DFT results

[r²SCAN+U] Rb3Fe(PO4)2 (C2/m): electron density of states mass = 11 m_e, effective density of conduction states at 300 K = 8.8e+20 per cm³, distance to the next conduction band of its spin = 0.08 eV, hole mass = 5.6 m_e, hole density of states mass = 8.9 m_e, effective density of valence states at 300 K = 6.7e+20 per cm³
[r²SCAN+rVV10] cyclopentadienylzirconium tribromide (P-1): electron density of states mass = 15 m_e, effective density of conduction states at 300 K = 1.5e+21 per cm³, distance to the next conduction band = 0.00 eV, hole mass = 3.0 m_e, hole density of states mass = 2.7 m_e, effective density of valence states at 300 K = 1.1e+20 per cm³
[r²SCAN+U] K2NaUBr6 (P21/c): electron density of states mass = 15 m_e, effective density of conduction states at 300 K = 1.5e+21 per cm³, distance to the next conduction band of its spin = 0.00 eV, distance to the conduction bottom of the other spin = 0.22 eV, hole density of states mass = 25 m_e, effective density of valence states at 300 K = 3.2e+21 per cm³
[r²SCAN+rVV10] Br7 Cd3 Cs1 (C2/m): electron density of states mass = 0.33 m_e, effective density of conduction states at 300 K = 4.8e+18 per cm³, distance to the next conduction band = 1.84 eV, hole mass = 1.4 m_e, hole density of states mass = 2.2 m_e, effective density of valence states at 300 K = 8.2e+19 per cm³
[r²SCAN+rVV10] Cl8 Li2 Np1 Sn1 (P-1): electron density of states mass = 12 m_e, effective density of conduction states at 300 K = 1e+21 per cm³, distance to the next conduction band of its spin = 0.05 eV, distance to the conduction bottom of the other spin = 0.54 eV, hole mass = 1.4 m_e, hole density of states mass = 1.3 m_e
[r²SCAN] Co1 Ga1 Li1 Nb1 (F-43m): electron density of states mass = 8.5 m_e, effective density of conduction states at 300 K = 6.2e+20 per cm³, distance to the next conduction band = 0.03 eV, hole mass = 0.43 m_e, hole density of states mass = 1.5 m_e, effective density of valence states at 300 K = 4.5e+19 per cm³
[r²SCAN+rVV10] Cd1 Ge1 Na2 S4 (I-4): electron density of states mass = 0.32 m_e, effective density of conduction states at 300 K = 4.5e+18 per cm³, distance to the next conduction band = 1.39 eV, hole mass = 1.3 m_e, hole density of states mass = 1.3 m_e, effective density of valence states at 300 K = 3.9e+19 per cm³
[r²SCAN+rVV10] Cl5 K2 O1 Tc1 (Pnma): electron density of states mass = 8.0 m_e, effective density of conduction states at 300 K = 5.7e+20 per cm³, distance to the next conduction band = 0.00 eV, hole mass = 8.7 m_e, hole density of states mass = 9.7 m_e, effective density of valence states at 300 K = 7.6e+20 per cm³
[r²SCAN+rVV10] Fr1 H5 K4 (C2/m): electron density of states mass = 0.99 m_e, effective density of conduction states at 300 K = 2.5e+19 per cm³, distance to the next conduction band = 0.91 eV, hole mass = 1.7 m_e, hole density of states mass = 2.7 m_e, effective density of valence states at 300 K = 1.1e+20 per cm³
[r²SCAN+rVV10] C17H13NO2 (P21): electron density of states mass = 2.9 m_e, effective density of conduction states at 300 K = 1.3e+20 per cm³, distance to the next conduction band = 0.00 eV, hole mass = 38 m_e, hole density of states mass = 18 m_e, effective density of valence states at 300 K = 1.9e+21 per cm³
[r²SCAN+rVV10] C10H4N2S2 (P-1): electron density of states mass = 3.1 m_e, effective density of conduction states at 300 K = 1.4e+20 per cm³, distance to the next conduction band = 1.29 eV, hole mass = 2.1 m_e, hole density of states mass = 2.6 m_e, effective density of valence states at 300 K = 1e+20 per cm³
[r²SCAN] Li2 Mg2 S6 U1 (C2/m): electron density of states mass = 33 m_e, effective density of conduction states at 300 K = 4.8e+21 per cm³, distance to the next conduction band = 0.25 eV, hole mass = 1.1 m_e, hole density of states mass = 1.5 m_e, effective density of valence states at 300 K = 4.8e+19 per cm³